Computed values

Formula  Functional  Remark  Result
the gas-phase reaction CH3CHCH2 → CH2CHCH2 + H  CCSD(T)//PBE0-D3(BJ)  the program warned about an electronic state  enthalpy change for the reaction at 298 K 367.3 kJ mol⁻¹
gas-phase reaction CH3NHCHCH2 → CH3NH2 + C2H2  r2SCAN+rVV10//PBE0-D3(BJ)  not checked against measurements  enthalpy change for the reaction at 298 K 182.3 kJ mol⁻¹
the gas-phase reaction Al(CH3CH(CH2)CH3)F2 → Al(CH3CHCH2)F2 + CH3  PBE0-D3(BJ)  not checked against measurements  enthalpy change for the reaction at 298 K 323.8 kJ mol⁻¹; ΔS at 298 K and 1 bar 175 J/(mol K)
the gas-phase ligand exchange CuI + BH3 → CuH + BH2I  PBE0-D3(BJ)//ωB97X-D3(BJ)  not checked against measurements  molar reaction enthalpy ΔrH at T = 298 K 84.7 kJ mol⁻¹